Compound, Space group, System, Theory, Remark, Result
CsSr2AsI2, P-6m2, -, DFT-PBEsol, without LO-TO splitting, highest zone-center phonon 167 cm⁻¹
Al3P2As, P3m1, -0.5% uniaxial strain along [0001], GLLB-SC, -, calculated band gap 2.42 eV
HfTaGeO6, Imm2, at 15 GPa, WC, -, calculated band gap 0.00 eV
Zr3Nb3C2N4, P4mm, +3% biaxial strain in the (001) plane, PET-MAD-S 1.6 (machine-learned potential), -, "energy relative to the unstrained cell 33.18 meV/atom; mean in-plane stress, positive in tension 14.69 GPa"